First-principles data

r2SCAN run on oxygen interstitial near the heterointerface of an amorphous HfO2 film on amorphous InGaZn4O7, 2.4 Å into the amorphous HfO2 from interface 1, bonded to 3 Hf + 1 O at charge +2, bonded to 4 Hf at charge -2 (remark: one site in one model; includes a wider rearrangement of the stack; the defect moves or rebonds away from this site; not converged with the cell's size; its depth differs with its charge; the same calculation in HSE06 missed its lab check) finished: effective correlation energy U (charge 0) = 2.22 eV
r²SCAN+rVV10 with PBEsol's Born charges and ε∞ run on BaZrO3-based perovskite alloy with 1 Y on the Zr sublattice and 1 F on the O sublattice per 8 formula units, lowest arrangement found, stress-free, space group Cm, pseudocubic axes a ≤ b ≤ c, single domain at 0 K and fixed strain (remark: this method missed its lab check; the cell is polar, so this may be a frozen ferroelectric's response) finished: mean static permittivity = 43.5, static permittivity along a = 47.3, static permittivity along b = 41.6, static permittivity along c = 41.6
PBEsol ΔSCF on r²SCAN+rVV10 geometries run on α-cristobalite SiO2(101) with 4.9 single silanols per nm², C atom (in C3H9O4Si; bonded to 2 H, O and C) of the adsorbed product of the step O-SiHMe(OEt)* + O3 → O-SiH(OEt)(OOOMe)* (earlier: SiHMe(OEt)2 binds at O-H and loses OEt as EtOH), coverage 0.61 per nm² (remark: its lab check passed, but had no case like this; the product may have lower forms) finished: core-level C 1s binding energy (from the vacuum level of the adsorbate-free surface, calibrated to one measured line) = 292.27 eV
r2SCAN run on monoclinic HfO2 (P2_1/c), substitutional Ba on the Hf site complexed with substitutional F on the O site, on the O site with 3 Hf neighbours at a mean 2.08 Å, net spin 0 μB at charge +1 and 1 μB at charge 0 (remark: one charge is never the lowest (negative U)) finished: mass-weighted displacement ΔQ between the charge states (+1/0) = 5.01 amu^½ Å, largest displacement of an atom between the charge states (+1/0) = 0.47 Å
PBEsol ΔSCF on r²SCAN+rVV10 geometries run on pristine surface of amorphous InGaZnO4, C atom (in a molecule with no bond to the surface; bonded to 3 H and Si; C-Si 1.90 Å) of intact adsorbed SiMe4, coverage 0.86 per nm² (remark: its lab check passed, but had no case like this; one small patch, and a learned potential made the glass) finished: core-level C 1s binding energy (from the vacuum level of the adsorbate-free surface, calibrated to one measured line) = 290.18 eV
RPBE on r²SCAN geometries run on V on Pd's site in amorphous Pd80Si20, mean over sites (remark: the same calculation in r2SCAN missed its lab check; a learned potential made the glass; some hops differ from the host atom's; only 2 sites gave a value; sites were chosen for an easy hop of the host's atom) finished: activation energy of the vacancy hop relative to Pd's own (barrier difference less binding) = 0.03 eV
rev-vdW-DF2 run on bare rutile TiO2(110), ordered monolayer of the alcohol C12H26O (R-OH → RO* + H*, R = dodecyl, H* on a surface anion), 2.61 molecules per nm², 1 per cell (remark: sensitive to the slab's thickness) finished: number of gauche bonds in the tails = 0 per cell, mean number of bonds to the surface = 1 per molecule, bond length from the molecule's O to the surface's Ti = 1.83 Å
HSE06 run on Sn_Zn near the a-Al2O3/a-InGaZn4O7 interface, 2.7 Å into the amorphous InGaZn4O7 from interface 2, at a site bonded to 4 O (remark: one site in one model) finished: net spin moment (charge state 0) = 0.00 μB, length of the Sn atom's shortest bond, to O (charge state 0) = 2.030 Å, intrinsic atomic orbital (IAO) charge of the Sn atom (charge state 0) = 0.92 e
HSE06 run on alpha-Al2O3 (R-3c), C on O's site next to Hf on Al's site, charge 0, spin 1/2, about C1 symmetry, nucleus: Hf with 5 O at 1.99 to 2.15 Å and 1 C at 2.05 Å, part of the defect, 2.05 Å from the atom with the most spin (remark: the isotropic part lacks core polarization) finished: isotropic ¹⁷⁷Hf hyperfine coupling a = 215 MHz, axial ¹⁷⁷Hf hyperfine coupling b (A∥ = a + 2b) = 20.0 MHz
HSE06 run on H interstitial near the a-Al2O3/β-Ga2O3(-201) interface, 0.2 Å into the β-Ga2O3 from interface 1, bonded to 1 O at charge +1, bonded to 3 Al at charge -1 (remark: one site in one model; its depth differs with its charge; this method missed its lab check) finished: effective correlation energy U (charge 0) = -3.37 eV
rev-vdW-DF2 run on bare Ir(111), band of the Ir-C stretch of CH2 bonded to C and Ir (mixed with the skeletal bend at CH2 bonded to two C; one mode per cell) at the reacting site after the step Ru(EtCp)2 → C14H17Ru* + H* (Ru(EtCp)2 dissociates at a C-H bond of an ethyl's CH3), 1.0 nm² cell (remark: the product may have lower forms) finished: mean length of the stretching bonds = 2.139 Å
r2SCAN run on AlSb (F-43m), Mg on Al's site at the Sb core of the 30° Shockley partial, Burgers vector 1/6⟨112⟩, line along ⟨110⟩, glide plane (111), core structure: glide set, with its core atoms paired along the line, one defect per 17.5 Å of line finished: distance from Mg to its nearest atom (at the core, charge -1) = 2.78 Å, Löwdin charge of Mg (at the core, charge -1) = 1.36 e, distance of its best site from the core's centre (charge -1) = 2.1 Å, excess Voronoi volume of its best site in the clean core (charge -1) = 7.0 %
r²SCAN+rVV10 run on borosilicate glass with an atomic ratio B:Si = 4:15 (modeled as Si30B8O72), reaction Si-O + HCl → Si-Cl + H-O of one molecule with one Si-O bond, at one 1.62 Å bond picked for a low transition state, with the attacked Si bonded to 4 O, and the leaving O to 2 Si at an angle of 127° to the bond (remark: not checked against measurements; the glass is a bond-switching model) finished: energy of the molecule beside the bond before it reacts (relative to the free gas and the empty glass) = -0.44 eV
r²SCAN-D4/SMD//B3LYP-D4 run on Si–N bond-breaking reaction between H3PO4 and SiF3-NHSiH3 (silicon nitride in the cluster approximation) under aqueous conditions, 1 further explicit water, etchant at 1 mol/L, associative path (remark: this method missed its lab check; the change with temperature is unreliable; ωB97M-V's Si-N barriers are far below those from measured etch rates) finished: log10 of the Eyring rate per bond in s⁻¹ (80 °C, 1 mol/L of etchant) = 5.9, log10 of the Eyring rate per bond in s⁻¹ (160 °C, 1 mol/L of etchant) = 6.9
ωB97M-V/SMD//B3LYP-D4 run on third transition state in the aqueous cleavage of the W-O bond of WO2(OH)-OWO2OH (a cluster model of WO3) by oxalic acid, 3 further explicit waters, etchant at 1 mol/L, a path on which the metal first binds the new group; at this point: W-O breaks finished: W-O Wiberg bond order (bond to the leaving group) = 0.04, intrinsic atomic orbital charge on the central W = 2.09 e, intrinsic atomic orbital charge on the leaving O = -0.68 e
r2SCAN run on hexagonal TaSi2 (P6_222), calcium impurity atoms dissolved, rich limits set by the pure elements or spontaneous vacancies, ignoring other compounds (remark: this method missed its lab check) finished: equilibrium activation energy of diffusion by Si vacancies, from its most stable site (Ta-rich) = 1.90 eV, equilibrium activation energy of diffusion by Si vacancies, from its most stable site (Si-rich) = 4.54 eV
rev-vdW-DF2 run on CH3CH2CHC* dissociation to CH3CHCHC* + H* at the (111) surface of platinum finished: C-H distance in the transition state (breaking bond) = 1.67 Å, magnitude of the transition state's imaginary frequency (rigid slab) = 591 cm-1, net Bader charge on the adsorbate in the transition state = 0.03 e, zero-point correction to the forward barrier = -0.18 eV
ωB97M-V//ωB97X-D3(BJ) run on product complex of the gas-phase protolysis Al(CH3CH(CH3)O)(CH3)2 + CH3CH2OH → Al(CH3CH2O)(CH3)2 + CH3CH(CH3)OH, singlet (remark: not checked against measurements) finished: enthalpy at 298 K relative to the separated reactants = -89.4 kJ/mol
r²SCAN+rVV10 run on ferroelectric o-phase (Pca21) Hf0.5Zr0.5O2 (001) layer between two grounded W (110) contacts, 8 cation planes thick, ordered alloy, bcc W strained to fit the film, abrupt single-domain model, polarization counted from cubic fluorite, with Zr in place of all the outermost cations at its top interface, polarized away from the top interface, at the interface that the polarization points away from (remark: not checked against measurements) finished: distance from the film's outermost cations to the electrode's first plane = 2.81 Å, buckling of the electrode's first plane = 0.24 Å, Bader charge of the nearer half of the electrode = 3.27 e/nm², mean Bader charge of the film's outermost O = -1.26 e, greatest height of the film's O beyond its outermost cations = 1.51 Å
transition-state theory with Eckart tunneling on r²SCAN-D4//ωB97X-D3(BJ) run on gas-phase addition MoO2Cl2 + SiCl(CH3)3 → MoO(Si(CH3)3(O))Cl3 (remark: not checked against measurements; may be far slower at low pressure) finished: log10 of the rate constant in cm³ molecule⁻¹ s⁻¹ (100 °C, high-pressure limit) = -27.1, log10 of the rate constant in cm³ molecule⁻¹ s⁻¹ (200 °C, high-pressure limit) = -24.7, log10 of the rate constant in cm³ molecule⁻¹ s⁻¹ (300 °C, high-pressure limit) = -23.1, log10 of the rate constant in cm³ molecule⁻¹ s⁻¹ (400 °C, high-pressure limit) = -21.9
LAK on r²SCAN geometries run on amorphous mixed oxide of indium, gallium and zinc in the atomic proportions 1:4:1, Ga atom (bonded to 5 O at 1.86 to 2.12 Å), defect-free, quenched sample 5 (remark: such values missed their lab check; a learned potential made the glass) finished: quadrupole coupling C_Q of ⁷¹Ga = -29.0 MHz
r²SCAN+rVV10//rev-vdW-DF2 run on SiH3CH3 adsorbed on Si-terminated PtSi(011) (axes b < a < c) precovered with 3.8 CH3 per nm², 1.58 nm² cell (remark: the same calculation in rev-vdW-DF2 missed its lab check on clean surfaces) finished: adsorption energy (negative if bound) = -0.34 eV, change in adsorption energy from the clean surface (positive if weaker) = -0.02 eV
r2SCAN run on beta-Ga2O3 (C2/m), substitutional Si on the Ga site complexed with interstitial O, charge +1, at a 4-fold site of Ga and a 3-fold site of O, Cs symmetry, atom: the defect's O, with 1 O and 1 Si as neighbours finished: single-atom (Einstein) wavenumber (stiffest axis, with all other atoms held) = 789 cm-1, single-atom (Einstein) wavenumber (middle axis, with all other atoms held) = 680 cm-1, single-atom (Einstein) wavenumber (softest axis, with all other atoms held) = 253 cm-1
r2SCAN run on amorphous mixed oxide of indium, gallium and zinc in the atomic proportions 2:1:3, In atom (bonded to 6 O; 3.76 Å from the defect) at interstitial H (charge +1; as a hydroxyl; nearest metals Zn at 2.2 Å, Zn at 2.4 Å, Zn at 2.4 Å, Zn at 2.5 Å and Zn at 3.2 Å) (remark: such values missed their lab check, which had only other elements; a learned potential made the glass; includes a lasting rearrangement of the glass) finished: quadrupole coupling C_Q of ¹¹⁵In = -373 MHz, field-gradient asymmetry η = 0.44